| Compound | Space group | Method | Result |
|---|---|---|---|
| Hf1 O8 Ti2 Zr1 | P-42m, no. 111 | RPA@r2SCAN | energy of formation -3.3 eV per atom |
| F6 Ni1 Pt1 | R-3, no. 148 | vdW-DF-C09 | largest spin moment on one atom 1.606 μB |
| H2 N1 Tl1 | P2₁/m, no. 11 | B1WC | theoretical band gap 1.5 eV |
| Ag1 Cs2 Cu1 Te2 | P-6m2, no. 187 | mBEEF | theoretical smallest direct gap 0.700 eV |